r²SCAN+rVV10 run on rearranged, initially bare monoclinic HfO₂(001) surface at an adsorbed HF coverage of 11.4 nm⁻², 1.05 nm² surface cell (remark: a rebuilt layer, which a real surface needn't reach) finished: mean Bader charge (added F bonded to 2 Hf) = -0.78 e, mean F-Hf bond length (added F bonded to 2 Hf) = 2.108 Å
r²SCAN+rVV10 run on initially bare anatase TiO₂(101) surface at an adsorbed HBr coverage of 2.6 nm⁻², 1.16 nm² surface cell finished: mean Bader charge (added Br bonded to 1 Ti) = -0.54 e, mean Br-Ti bond length (added Br bonded to 1 Ti) = 2.458 Å
r²SCAN+rVV10 run on silicon (100) surface, initially bare with p(2×2) buckled dimers, with 1.7 × 10¹⁴ Cl atoms/cm² adsorbed, 1.18 nm² surface cell finished: mean Bader charge (added Cl bonded to 1 Si) = -0.78 e, mean Cl-Si bond length (added Cl bonded to 1 Si) = 2.071 Å
r²SCAN+rVV10 run on F/Mo(110) with 10.7 F atoms nm⁻² adsorbed on the originally clean surface, 0.84 nm² surface cell finished: mean Bader charge (added F bonded to 2 Mo) = -0.69 e, mean F-Mo bond length (added F bonded to 2 Mo) = 2.083 Å
r²SCAN+rVV10 run on initially bare Si0.5Ge0.5(100), with buckled dimers (p(2×2)), after adsorbing 6.5 HF per nm², 1.23 nm² surface cell (remark: a rebuilt layer, which a real surface needn't reach; one random arrangement of the alloy) finished: mean Bader charge (added H bonded to 1 Ge) = -0.27 e, mean H-Ge bond length (added H bonded to 1 Ge) = 1.527 Å
r²SCAN+rVV10 run on H/Ni(111) with 14.4 H atoms nm⁻² adsorbed on the originally clean surface, 0.62 nm² surface cell finished: mean Bader charge (added H bonded to 3 Ni, in an fcc hollow) = -0.25 e, mean H-Ni bond length (added H bonded to 3 Ni, in an fcc hollow) = 1.670 Å
r²SCAN+rVV10 run on initially bare (100)-oriented MgO after a surface uptake of 2.8 × 10¹⁴ HCl/cm², 1.41 nm² surface cell (remark: a rebuilt layer, which a real surface needn't reach) finished: mean Bader charge (added H bonded to 1 O) = 0.59 e, mean H-O bond length (added H bonded to 1 O) = 0.976 Å
r²SCAN+rVV10 run on fluorinated monoclinic ZrO₂(001), with 7.5 bridging F per nm², after adsorbing 5.6 HF per nm², 1.07 nm² surface cell (remark: a rebuilt layer, which a real surface needn't reach) finished: mean Bader charge (added H bonded to 1 O) = 0.65 e, mean H-O bond length (added H bonded to 1 O) = 0.973 Å
r²SCAN+rVV10 run on germanium (100) surface, initially bare with p(2×2) buckled dimers, with 4.7 × 10¹⁴ H atoms/cm² adsorbed, 1.28 nm² surface cell finished: mean Bader charge (added H bonded to 1 Ge) = -0.31 e, mean H-Ge bond length (added H bonded to 1 Ge) = 1.538 Å
r²SCAN+rVV10 run on β-Si₃N₄(0001) carrying NH₂ at 6.0 per nm² and NH at 6.0 per nm², with 6.0 NH₂ per nm² converted to Br, 1.50 nm² surface cell finished: mean Bader charge (added Br bonded to 1 Si) = -0.72 e, mean Br-Si bond length (added Br bonded to 1 Si) = 2.242 Å
r²SCAN+rVV10 run on amorphous InGaZnO₄ slab with 12.0 H adatoms per nm² on its originally bare surface, 1.16 nm² surface cell (remark: a rebuilt layer, which a real surface needn't reach; one patch of a glass that a learned potential made) finished: mean Bader charge (added H bonded to 1 O) = 0.61 e, mean H-O bond length (added H bonded to 1 O) = 0.978 Å
r²SCAN+rVV10 run on initially bare α-MoO3(010), after adsorbing 10.8 HF per nm², 1.29 nm² cell (remark: a rebuilt layer, which a real surface needn't reach; the slab may be too thin) finished: mean Bader charge (added F bonded to 1 Mo) = -0.59 e, mean F-Mo bond length (added F bonded to 1 Mo) = 1.855 Å
r²SCAN+rVV10 run on N/Al(110) with 2.2 N atoms nm⁻² adsorbed on the originally clean surface, 0.90 nm² surface cell (remark: a rebuilt layer, which a real surface needn't reach) finished: mean Bader charge (added N bonded to 4 Al, with at least one of those over 0.6 Å above it) = -2.57 e, mean N-Al bond length (added N bonded to 4 Al, with at least one of those over 0.6 Å above it) = 1.889 Å
r²SCAN+rVV10 run on hydroxyl-terminated cubic bixbyite In₂O₃(111) carrying 3.4 bridging OH groups per nm², after 1.1 OH groups per nm² were each replaced by one Br, 1.78 nm² surface cell finished: mean Bader charge (added Br bonded to 2 In) = -0.63 e, mean Br-In bond length (added Br bonded to 2 In) = 2.852 Å
r²SCAN+rVV10 run on O/Cu(110) with 1.4 O atoms nm⁻² adsorbed on the originally clean surface, 0.72 nm² surface cell finished: mean Bader charge (added O bonded to 3 Cu) = -1.03 e, mean O-Cu bond length (added O bonded to 3 Cu) = 1.896 Å
r²SCAN+rVV10 run on α-Al₂O₃(0001) (initially bare) after replacement of 5.1 O/nm² with 2 Br per O, 1.37 nm² surface cell (remark: a rebuilt layer, which a real surface needn't reach) finished: mean Bader charge (added Br bonded to 1 Al) = -0.78 e, mean Br-Al bond length (added Br bonded to 1 Al) = 2.264 Å
r²SCAN+rVV10 run on F-terminated rutile SnO₂(110) (terminal fluorine 4.7 nm⁻², bridging fluorine 4.7 nm⁻²) with HF then adsorbed at a coverage of 3.1 nm⁻², 1.29 nm² surface cell (remark: a rebuilt layer, which a real surface needn't reach; sensitive to the slab's thickness) finished: mean Bader charge (added H bonded to 1 O) = 0.65 e, mean H-O bond length (added H bonded to 1 O) = 0.987 Å
r²SCAN+rVV10 run on initially bare Ir(111), after adsorbing 11.8 H per nm², 0.76 nm² cell finished: mean Bader charge (added H bonded to 1 Ir) = -0.05 e, mean H-Ir bond length (added H bonded to 1 Ir) = 1.582 Å
r²SCAN+rVV10 run on a rearranged form of hydroxylated hexagonal La2O3(0001), with OH, after replacing 0.8 OH per nm² by F, 1.20 nm² cell finished: mean Bader charge (added F bonded to 3 La) = -0.83 e, mean F-La bond length (added F bonded to 3 La) = 2.503 Å
r²SCAN+rVV10 run on oxygen-modified ML MoS₂ (2.9 S/nm² replaced, each by 2 O), 1.40 nm² surface cell (remark: a rebuilt layer, which a real surface needn't reach; this coverage is unstable against its neighbours, or a lower structure was missed) finished: mean Bader charge (added O bonded to 3 Mo) = -1.04 e, mean O-Mo bond length (added O bonded to 3 Mo) = 2.080 Å
r²SCAN+rVV10 run on AlN(10-10), with one NH2 on each top Al and one H on each top N, after adsorbing 4.3 HF per nm², 0.93 nm² surface cell finished: mean Bader charge (added H bonded to 1 N) = 0.39 e, mean H-N bond length (added H bonded to 1 N) = 1.020 Å
r²SCAN+rVV10 run on otherwise bare NiSi(010) slab (Pnma, with b the smallest lattice parameter) carrying 10.6 I adatoms per nm², 1.13 nm² surface cell (remark: a rebuilt layer, which a real surface needn't reach; the starting surface has a lower form) finished: mean Bader charge (added I bonded to 1 Si) = -0.49 e, mean I-Si bond length (added I bonded to 1 Si) = 2.486 Å
r²SCAN+rVV10 run on Br/Pt(111) with 11.2 Br atoms nm⁻² adsorbed on the originally clean surface, 0.80 nm² surface cell (remark: a rebuilt layer, which a real surface needn't reach; r2SCAN+rVV10's magnetism here may be an artefact) finished: mean Bader charge (added Br bonded to 2 Pt) = -0.16 e, mean Br-Pt bond length (added Br bonded to 2 Pt) = 2.517 Å
r²SCAN+rVV10 run on α-quartz SiO2(0001) with 9.7 geminal silanols per nm², after adsorbing 2.8 HCl per nm², 1.44 nm² cell finished: mean Bader charge (added H bonded to 1 Cl) = 0.42 e, mean H-Cl bond length (added H bonded to 1 Cl) = 1.331 Å
r²SCAN+rVV10 run on initially bare (110)-oriented InP after a surface uptake of 4.1 × 10¹⁴ HF/cm², 1.47 nm² surface cell (remark: a rebuilt layer, which a real surface needn't reach) finished: mean Bader charge (added H bonded to 1 P) = -0.47 e, mean H-P bond length (added H bonded to 1 P) = 1.420 Å
r²SCAN+rVV10 run on initially bare TiN(111), ending in Ti, after replacing 3.2 N per nm² by 3 Cl each, 0.93 nm² surface cell (remark: r2SCAN+rVV10's magnetism here may be an artefact) finished: mean Bader charge (added Cl bonded to 3 Ti) = -0.72 e, mean Cl-Ti bond length (added Cl bonded to 3 Ti) = 2.465 Å
r²SCAN+rVV10 run on initially bare Au(100), after adsorbing 17.8 Br per nm², 1.34 nm² cell (remark: a rebuilt layer, which a real surface needn't reach) finished: mean Bader charge (added Br bonded to 2 Au, with at least one of those over 0.6 Å above it) = -0.24 e, mean Br-Au bond length (added Br bonded to 2 Au, with at least one of those over 0.6 Å above it) = 2.563 Å
r²SCAN+rVV10 run on O/NiAl(110) with 13.0 O atoms nm⁻² adsorbed on the originally clean surface, 0.92 nm² surface cell (remark: a rebuilt layer, which a real surface needn't reach; r2SCAN+rVV10's magnetism here may be an artefact) finished: mean Bader charge (added O bonded to 3 Al, with at least one of those over 0.6 Å above it) = -1.75 e, mean O-Al bond length (added O bonded to 3 Al, with at least one of those over 0.6 Å above it) = 1.805 Å
r²SCAN+rVV10 run on HCl-treated ZnO(101̄0) (wurtzite, bare before treatment, 6.0 molecules adsorbed per nm²), 1.34 nm² surface cell finished: mean Bader charge (added H bonded to 1 O) = 0.61 e, mean H-O bond length (added H bonded to 1 O) = 0.973 Å